Calculated properties

monoclinic NbAlO4 [P2]; HSE06; E_f -2.8 eV atom⁻¹
rhombohedral CuCo3AlTa [R3m]; r2SCAN; E_f -0.1 eV atom⁻¹
monoclinic Pd3RuSi2Ge2 [Pm]; LDA (remark: doubtful: it includes the strain energy of another functional's geometry); E_f -0.5 eV atom⁻¹
orthorhombic Cu5CoY6 [Immm]; MACE-MPA-0 (machine-learned potential); E_f -0.2 eV atom⁻¹
YSc3Al4O12 [Pm]; rMS-RPBEl (remark: doubtful: it includes the strain energy of another functional's geometry); E_f -3.1 eV atom⁻¹
tetragonal Al5Pd2Zr [I4/mmm]; OFR2 (remark: doubtful: it includes the strain energy of another functional's geometry); E_f -0.7 eV atom⁻¹
monoclinic Ti4Si3Ge [P2/m]; HSE06; E_f -0.6 eV atom⁻¹
Ba2Mg3AlGe4 [P-4m2]; r2SCAN+D3(BJ)-ATM+SOC; E_f -0.5 eV atom⁻¹
tetragonal Cr2ReO6 [P4_2/mnm]; r2SCAN+rVV10 (remark: doubtful: it includes the strain energy of another functional's geometry); E_f -2.2 eV atom⁻¹
tetragonal Al2PdPtLa [P4/nmm]; r2SCAN+SOC; E_f -1.1 eV atom⁻¹
hexagonal AlCr2Ti2C3 [P6_3/mmc]; PBEsol; E_f -0.6 eV atom⁻¹
tetragonal AuZr4As [P4/mcc]; PBEsol; E_f -0.7 eV atom⁻¹
BiSb3S2Se2Te2 [Pm]; r2SCAN+D3(BJ); E_f -0.3 eV atom⁻¹
Sr3Ni [P6322]; r2SCAN+rVV10; E_f 0.1 eV atom⁻¹
monoclinic V6C5 [C2/m]; vdW-DF-C09 (remark: doubtful: it includes the strain energy of another functional's geometry); E_f -0.7 eV atom⁻¹
tetragonal Co3Cr [I4/mmm]; SevenNet-0 (machine-learned potential); E_f 0.0 eV atom⁻¹
monoclinic TiGeTe6 [C2/m], 2D slab, 1 layer; optB86b-vdW (remark: doubtful: it includes the strain energy of another functional's geometry); E_f -0.2 eV atom⁻¹
rhombohedral GaPd2La [R-3m]; OFR2 (remark: doubtful: it includes the strain energy of another functional's geometry); E_f -0.8 eV atom⁻¹
orthorhombic AgSc5Se4S4 [Imm2]; r2SCAN; E_f -1.8 eV atom⁻¹
monoclinic ReMoSe4 [Cm], 2D slab, 1 layer; MACE-MPA-0 (machine-learned potential) (remark: doubtful: it includes the strain energy of another functional's geometry); E_f -0.5 eV atom⁻¹
tetragonal Cu8SiGe [P4/m]; r2SCAN+SOC; E_f 0.0 eV atom⁻¹
tetragonal Al2Hf3 [P4_2/mnm]; HSE06 (remark: doubtful: it includes the strain energy of another functional's geometry); E_f -0.4 eV atom⁻¹
cubic GaAgMgCa [F-43m]; vdW-DF3-opt2 (remark: doubtful: it includes the strain energy of another functional's geometry); E_f -0.3 eV atom⁻¹
WPt8 [I4/mmm]; rSCAN (remark: doubtful: it includes the strain energy of another functional's geometry); E_f -0.2 eV atom⁻¹